Simulation summary

At the HSE06+BSE level, delafossite CuAlO2 (space group R-3m) (+3% biaxial (10-10) strain at constant perpendicular cell length) shows a first bright exciton energy E_X of 3.526 eV and a n at 589 nm including e–h interaction of 2.462.